Computed values

Formula  System  Method  Remark  Result
H_i in a-In-Sc-O (In:Sc = 5:1)  mean over sites  HSE  a learned potential made the glass; not checked against measurements; in r2SCAN it would probably ionise first at some sites  lowest saddle-point energy relative to the initial site for one H hop between metals, q = -1 0.79 eV
aqueous conversion of [Y(C6H4O2)(OH)(H2O)5] (dodecahedral, singlet, ligand bound by 2 phenolic O) to [Y(C6H4O2)(OH)(H2O)5] (square antiprismatic, singlet, ligand bound by 2 phenolic O)  ligand, in any protonation state: catecholate  ωB97M-V/SMD//B3LYP-D4 with 12 explicit outer waters and a learned potential's vibrations  not checked against measurements; unsure by about 10 kJ/mol  ΔG°(25 °C) 8.0 kJ mol⁻¹
reaction Zr(CH3)2Cp2* → Zr(cyclo[CCHCHCHCH])(CH3)2(Cp)* + H* on Al-terminated D023-ZrAl3(110)  -  optB88-vdW//rev-vdW-DF2  the same calculation in rev-vdW-DF2 missed its lab check  transition-state energy relative to the adsorbed reactant 0.80 eV; TS energy vs. gas-phase reactant -0.03 eV
gaseous PdOCl  name: chlorooxopalladium  G0W0@ωB97X-D3(BJ)//ωB97X-D3(BJ)  not checked against measurements  EB of occupied level 1 (numbered from the HOMO, degenerate levels grouped) 10.9 eV; EB of occupied level 2 (numbered from the HOMO, degenerate levels grouped) 11.0 eV; EB of occupied level 3 (numbered from the HOMO, degenerate levels grouped) 11.1 eV; EB of occupied level 4 (numbered from the HOMO, degenerate levels grouped) 11.9 eV; EB of occupied level 5 (numbered from the HOMO, degenerate levels grouped) 12.2 eV; EB of occupied level 6 (numbered from the HOMO, degenerate levels grouped) 12.7 eV
solid Sr(hmds)2(tmeda)  molecular crystal, space group C2/c, 2 formula units per primitive cell  rev-vdW-DF2  this method missed its lab check on differences between like compounds; this functional's sublimation energies depend on the pseudopotentials  ΔE_sub (static, no vibrations) 162.0 kJ mol⁻¹; molar enthalpy of sublimation at T = 298 K, taken as the electronic sublimation energy minus 2RT 157.0 kJ mol⁻¹; energy required to separate the crystal into isolated molecules frozen at their crystal geometry 169.9 kJ mol⁻¹; single-molecule energy change on optimisation in vacuo from the solid-state geometry -7.9 kJ mol⁻¹
AlN(10-10), with one NH2 on each top Al and one H on each top N  band of the symmetric Si-C stretch of CH3 bonded to Si (the higher in wavenumber of 2 such; one mode per cell) at the reacting site after the step N-H* + SiMe3(NMe2) → N-SiMe3* + HNMe2, 0.9 nm² cell  GGA-PBEsol  the product may have lower forms  mean length of the bonds involved in the stretch 1.884 Å
amorphous gallium-zinc oxide (1:5 Ga:Zn)  Zn atom (bonded to 4 O; 2.74 Å from the defect) at an O vacancy holding one H (charge +1; as H on metal; the missing O was bonded to 4 Zn; nearest metals Zn at 1.8 Å, Zn at 1.9 Å, Zn at 2.6 Å, Zn at 2.7 Å and Zn at 3.1 Å)  HSE06 on r²SCAN geometries  such values missed their lab check; a learned potential made the glass; the sign means little, as η is near 1  zinc-67 quadrupolar coupling C_Q -26.1 MHz
wurtzite CdSe (P63mc) with I on 6.25% of the Se sites (1.1×10²¹ cm⁻³)  periodic array of neutral dopants, at the undoped r2SCAN+rVV10 lattice, no spin-orbit coupling  r²SCAN  not checked against measurements  no. of mobile electrons per dopant atom 1
pre-reaction complex for the gas-phase abstraction reaction Sn(CH3)4 + O → Sn(CH2)(CH3)3 + OH  triplet  ωB97X-D3(BJ)  -  scissile C–H bond distance 1.10 Å; Mayer bond order of the C–H bond broken in the reaction 0.95; d(O–H) for the bond formed by the reaction 2.56 Å; O–H Mayer BO (bond made in the reaction) 0.00
bromellite (beryllium oxide)  vacancy-vacancy pair (v_Be–v_Be), in its lowest form at each charge  HSEsol  not checked against measurements  trace of the relaxation volume tensor for q = -2, EF at the VBM 6.3 Å^3; relaxation volume ΔV_rel of the -2 charge state, Fermi energy at the conduction band edge -9.6 Å^3; change in formation energy per unit tensile biaxial strain in the (001) plane for charge state -2 with the Fermi level at the valence band maximum -236 meV/%; dE_f/dε for uniaxial stress ∥ [100] (ε > 0 in tension, q = -2, EF = E_VBM, min. over orientations) -97 meV/%; maximum strain derivative of the defect formation energy over orientations, uniaxial tension along [100], charge state -2, Fermi level at the VBM -80 meV/%
CrO2Cl2(g) + (CH3)2NNH2(g) → CrO2(CH3N(CH3)NH)Cl(g) + HCl(g)  -  transition-state theory with Eckart tunneling on r²SCAN-D4//ωB97X-D3(BJ)  the same calculation in ωB97M-V missed its lab check on rates; part of the path wasn't followed, so the barrier may be higher  log10 of the high-pressure-limit rate constant (cm³ molecule⁻¹ s⁻¹) at 100 °C -17.7; log10 of the high-pressure-limit rate constant (cm³ molecule⁻¹ s⁻¹) at 200 °C -17.3; log10 of the high-pressure-limit rate constant (cm³ molecule⁻¹ s⁻¹) at 300 °C -17.0; log10 of the high-pressure-limit rate constant (cm³ molecule⁻¹ s⁻¹) at 400 °C -16.7
amorphous In-Ga-Zn oxide (In:Ga:Zn = 1:2:1)  O atom (bonded to 1 In and 2 Ga; 2.55 Å from the defect) at an O vacancy with one H 3.3 Å away (charge -1; as H on metal; the missing O was bonded to 2 Ga and 1 Zn; the metals nearest to the vacant site are In at 1.5 Å, Ga at 1.8 Å, Zn at 2.1 Å, In at 3.2 Å and Ga at 3.3 Å)  r²SCAN  not checked against measurements; a learned potential made the glass; metals trap two of the electrons, and in HSE06 such forms are almost never as stable as charge +1; without the cell's charged background, about 0.2 eV higher per unit of positive charge; with the core hole its sign may differ  O 1s binding energy shift in the initial-state approximation, relative to the O mean in the pristine film -0.51 eV; initial-state O 1s core-level shift (CLS) from the same atom's binding energy in the pristine structure -0.03 eV